DFT results

r2SCAN shifted to the HSE06 gap predicts that TiSc3Ag3S8 (R-3m) has a refractive index at long wavelengths of 2.82, an electronic permittivity of 7.95, a refractive index at 589 nm of 3.45, a birefringence at long wavelengths of 0.118, a birefringence at 589 nm of 0.161 and an onset of direct absorption at 1 per μm of 1.80 eV.
r2SCAN shifted to the HSE06 gap predicts that BiGd3O7 (P-1) has a refractive index at long wavelengths of 2.10, an electronic permittivity of 4.41, a refractive index at 589 nm of 2.17, a birefringence at long wavelengths of 0.063, a birefringence at 589 nm of 0.070 and a Abbe number of 18.
r2SCAN+rVV10 shifted to the HSE06 gap predicts that NpLi2SbTe4 (P2/m) has a refractive index at long wavelengths of 3.43, an electronic permittivity of 11.8, a refractive index at 589 nm of 4.22, a birefringence at long wavelengths of 0.318, a birefringence at 589 nm of 0.434 and an onset of direct absorption at 1 per μm of 1.56 eV.
r2SCAN+rVV10 shifted to the HSE06 gap predicts that Na2Se·5H2O (Cmcm) has a refractive index at long wavelengths of 1.66, an electronic permittivity of 2.75, a refractive index at 589 nm of 1.69, a birefringence at long wavelengths of 0.055, a birefringence at 589 nm of 0.063 and a Abbe number of 26.
r2SCAN+rVV10 shifted to the HSE06 gap gives NpNa2O2Br4 (C2/m) a refractive index at long wavelengths of 1.86, an electronic permittivity of 3.45, a refractive index at 589 nm of 1.93, a birefringence at long wavelengths of 0.129, a birefringence at 589 nm of 0.204 and an onset of direct absorption at 1 per μm of 2.96 eV.
r2SCAN shifted to the HSE06 gap gives BaTaF7 (Pa-3) a refractive index at long wavelengths of 1.59, an electronic permittivity of 2.52, a refractive index at 589 nm of 1.60, a Abbe number of 81, an onset of direct absorption at 1 per μm of 8.11 eV and a calculated onset above band gap of 0.00 eV.
r2SCAN+rVV10 shifted to the HSE06 gap gives C2H6ClCuSe (P21/c) a refractive index at long wavelengths of 1.82, an electronic permittivity of 3.33, a refractive index at 589 nm of 1.86, a birefringence at long wavelengths of 0.009, a birefringence at 589 nm of 0.011 and a Abbe number of 29.
r2SCAN shifted to the HSE06 gap gives BaBAsO5 (P3121) a refractive index at long wavelengths of 1.70, an electronic permittivity of 2.89, a refractive index at 589 nm of 1.72, a birefringence at long wavelengths of 0.025, a birefringence at 589 nm of 0.026 and a Abbe number of 63.
r2SCAN+U shifted to the HSE06 gap predicts that VTi3O8 (C222) has a refractive index at long wavelengths of 2.25, an electronic permittivity of 5.05, a refractive index at 589 nm of 2.34, a birefringence at long wavelengths of 0.180, a birefringence at 589 nm of 0.206 and a Abbe number of 17.
r2SCAN+rVV10 shifted to the HSE06 gap predicts that C14H16Cl2PtS2 (P-1) has a refractive index at long wavelengths of 1.85, an electronic permittivity of 3.43, a refractive index at 589 nm of 1.90, a birefringence at long wavelengths of 0.206, a birefringence at 589 nm of 0.229 and a Abbe number of 25.
r2SCAN shifted to the HSE06 gap gives AuPtF6 (P-1) a refractive index at long wavelengths of 1.93, an electronic permittivity of 3.73, a refractive index at 589 nm of 2.04, a birefringence at long wavelengths of 0.163, a birefringence at 589 nm of 0.224 and an onset of direct absorption at 1 per μm of 2.77 eV.
r2SCAN shifted to the HSE06 gap predicts that NpAcTmO6 (P-31c) has a refractive index at long wavelengths of 1.97, an electronic permittivity of 3.87, a refractive index at 589 nm of 2.01, a birefringence at long wavelengths of 0.105, a birefringence at 589 nm of 0.114 and a Abbe number of 31.
r2SCAN+rVV10 shifted to the HSE06 gap gives InAg2RbBr6 (R3) a refractive index at long wavelengths of 1.98, an electronic permittivity of 3.94, a refractive index at 589 nm of 2.07, a birefringence at long wavelengths of 0.006, a birefringence at 589 nm of 0.004 and an onset of direct absorption at 1 per μm of 2.94 eV.
r2SCAN shifted to the HSE06 gap predicts that PaS2O8Br (P-3m1) has a refractive index at long wavelengths of 1.99, an electronic permittivity of 3.97, a refractive index at 589 nm of 2.16, a birefringence at long wavelengths of 0.257, a birefringence at 589 nm of 0.431 and an onset of direct absorption at 1 per μm of 2.65 eV.
r2SCAN+rVV10 shifted to the HSE06 gap predicts that C24H16F4N2O4 (P-1) has a refractive index at long wavelengths of 1.79, an electronic permittivity of 3.19, a refractive index at 589 nm of 1.84, a birefringence at long wavelengths of 0.489, a birefringence at 589 nm of 0.553 and a Abbe number of 20.
r2SCAN shifted to the HSE06 gap gives Er2ZnS2O14Te2 (P-1) a refractive index at long wavelengths of 1.81, an electronic permittivity of 3.29, a refractive index at 589 nm of 1.84, a birefringence at long wavelengths of 0.082, a birefringence at 589 nm of 0.091 and a Abbe number of 46.
r2SCAN+rVV10 shifted to the HSE06 gap predicts that CeCaNa2Te4 (P2/m) has a refractive index at long wavelengths of 2.69, an electronic permittivity of 7.25, a refractive index at 589 nm of 3.66, a birefringence at long wavelengths of 0.249, a birefringence at 589 nm of 0.603 and an onset of direct absorption at 1 per μm of 1.60 eV.
r2SCAN shifted to the HSE06 gap predicts that Sm2Mo4O15 (P-1) has a refractive index at long wavelengths of 2.03, an electronic permittivity of 4.14, a refractive index at 589 nm of 2.09, a birefringence at long wavelengths of 0.056, a birefringence at 589 nm of 0.063 and a Abbe number of 24.
r2SCAN+rVV10 shifted to the HSE06 gap gives ThLi2Rb2S4 (C2/m) a refractive index at long wavelengths of 2.08, an electronic permittivity of 4.33, a refractive index at 589 nm of 2.16, a birefringence at long wavelengths of 0.079, a birefringence at 589 nm of 0.096 and a Abbe number of 17.
r2SCAN+rVV10 shifted to the HSE06 gap gives OsICl6 (C2/m) a refractive index at long wavelengths of 2.49, an electronic permittivity of 6.22, a refractive index at 589 nm of 2.60, a birefringence at long wavelengths of 0.662, a birefringence at 589 nm of 0.241 and an onset of direct absorption at 1 per μm of 1.29 eV.
r2SCAN+U shifted to the HSE06 gap gives MnBaF5 (C2/c) a refractive index at long wavelengths of 1.57, an electronic permittivity of 2.46, a refractive index at 589 nm of 1.58, a birefringence at long wavelengths of 0.076, a birefringence at 589 nm of 0.079 and a Abbe number of 60.
r2SCAN+U shifted to the HSE06 gap predicts that MnCs3O4 (Imm2) has a refractive index at long wavelengths of 1.79, an electronic permittivity of 3.19, a refractive index at 589 nm of 1.83, a birefringence at long wavelengths of 0.012, a birefringence at 589 nm of 0.012 and a Abbe number of 26.
r2SCAN+U shifted to the HSE06 gap gives Fr2KVF6 (R-3m) a refractive index at long wavelengths of 1.54, an electronic permittivity of 2.38, a refractive index at 589 nm of 1.55, a Abbe number of 81, an onset of direct absorption at 1 per μm of 7.18 eV and a calculated onset above band gap of 3.49 eV.
r2SCAN+rVV10 shifted to the HSE06 gap predicts that RbHC4O4Cl6 (C2/c) has a refractive index at long wavelengths of 1.67, an electronic permittivity of 2.78, a refractive index at 589 nm of 1.69, a birefringence at long wavelengths of 0.120, a birefringence at 589 nm of 0.129 and a Abbe number of 51.
r2SCAN+rVV10 shifted to the HSE06 gap gives C3H16N6O2S3 (C2/c) a refractive index at long wavelengths of 1.77, an electronic permittivity of 3.14, a refractive index at 589 nm of 1.81, a birefringence at long wavelengths of 0.058, a birefringence at 589 nm of 0.060 and a Abbe number of 28.
r2SCAN shifted to the HSE06 gap predicts that LiCsP2O6 (Fdd2) has a refractive index at long wavelengths of 1.55, an electronic permittivity of 2.41, a refractive index at 589 nm of 1.56, a birefringence at long wavelengths of 0.010, a birefringence at 589 nm of 0.010 and a Abbe number of 80.
r2SCAN shifted to the HSE06 gap predicts that Cs2CuSe2O8 (P-1) has a refractive index at long wavelengths of 1.58, an electronic permittivity of 2.50, a refractive index at 589 nm of 1.60, a birefringence at long wavelengths of 0.067, a birefringence at 589 nm of 0.078 and a Abbe number of 46.
r2SCAN+U shifted to the HSE06 gap gives Ce2I3Cl2 (C2/m) a refractive index at long wavelengths of 2.41, an electronic permittivity of 5.82, a refractive index at 589 nm of 1.91, a birefringence at long wavelengths of 0.926, a birefringence at 589 nm of 0.439 and an onset of direct absorption at 1 per μm of 0.98 eV.
r2SCAN shifted to the HSE06 gap gives Mg3TiO2(BO3)2 (Pmc21) a refractive index at long wavelengths of 1.81, an electronic permittivity of 3.27, a refractive index at 589 nm of 1.84, a birefringence at long wavelengths of 0.079, a birefringence at 589 nm of 0.094 and a Abbe number of 33. In the lab, Mg3TiO2(BO3)2 (warwickite, Pnma) shows a refractive index of 1.83 (at 589 nm, greatest principal value).
r2SCAN+U shifted to the HSE06 gap predicts that MnRbCl2F (P4/mmm) has a refractive index at long wavelengths of 1.68, an electronic permittivity of 2.81, a refractive index at 589 nm of 1.70, a birefringence at long wavelengths of 0.079, a birefringence at 589 nm of 0.086 and a Abbe number of 46.
r2SCAN shifted to the HSE06 gap gives Ba3Ga3TaSi2O14 (P321) a refractive index at long wavelengths of 1.78, an electronic permittivity of 3.18, a refractive index at 589 nm of 1.81, a birefringence at long wavelengths of 0.031, a birefringence at 589 nm of 0.034 and a Abbe number of 49.
r2SCAN shifted to the HSE06 gap predicts that Li8Bi2Po (Immm) has a refractive index at long wavelengths of 2.97, an electronic permittivity of 8.82, a refractive index at 589 nm of 3.48, a birefringence at long wavelengths of 0.111, a birefringence at 589 nm of 0.052 and an onset of direct absorption at 1 per μm of 1.51 eV.